Calculated properties

[r²SCAN+D3(BJ)-ATM] Sr2ZnPAs in Cmc21: volume = 25.8 A^3/atom
[MGGAC] monoclinic InGaAl2N4 in #12, (010) slab, 7.5-Å-thick slab: electron affinity = 4.49 eV
[GGA-PBEsol] cubic perovskite BaMoO3: DOS within ~0.4 eV of E_F = 0.389 states/eV per atom
[GGA-PBEsol] trigonal Ni6Au2Cu2In5 in #156, Fe incorporated on the Ni sublattice (site 2 of 6), 1 out of 18: substitution energy = 0.74 eV
[GLLB-SC] ZrSn2S6 in P-31m, sheet, 2 layers (remark: doubtful): m_h* (harmonic average over directions) = 0.633 m₀
[HSE12s] orthorhombic HfZrGe2 in #26: DOS within ~0.4 eV of E_F = 0.238 states/eV per atom
[r2SCAN meta-GGA] monoclinic Zr2IrP in #11, (010) slab, 7.6-Å-thick slab: vacuum work function = 3.74 eV
[AM05] trigonal Ti2Pd3In in #164, Au incorporated on the Pd sublattice (next to 1 In, 6 Pd and 7 Ti), 1 out of 18 (remark: doubtful: it includes the strain energy of another functional's geometry): substitution energy = 0.34 eV
[HSE12s] monoclinic InGa5TeSe5 in #8, 2D sheet, 2L: calculated VBM–CBM gap = 2.17 eV
[r2SCAN meta-GGA] tetragonal Ba2MnWO6 in #139, Mo incorporated on the W sublattice, 1 out of 4 (remark: not the ground state): net spin magnetic moment per cell = 19.95 Bohr magnetons, largest on-site spin moment = 4.431 Bohr magnetons
[MACE-MPA-0 (machine-learned potential)] orthorhombic Li9Sb2As in #71: S-wave velocity of the polycrystalline material = 2.978 km s⁻¹, Debye temperature Θ_D from the average sound velocity = 383.0 K
[r2SCAN meta-GGA] monoclinic VMoO5 in #8: a = 9.372 Å, unit-cell parameter b = 3.723 Å, c-axis length = 6.383 Å, mass density = 4.530 g/cc, mean nearest-neighbor separation = 1.770 Å, β (conventional cell) = 131.7 °